Calculated properties

CuGeSeTe (space group P4/mmm, No. 123); DFT-r2SCAN; density ρ 6.724 g/cm^3; avg. NN distance rNN 2.720 Å; unit-cell parameter a 3.847 Å; unit-cell edge length c 5.719 Å; mean bond length between the Cu site and its 6 nearest neighbours 2.767 Å
GeTi3O8 (space group P3, No. 143); DFT-PBEsol; V/N 23.2 Å^3/atom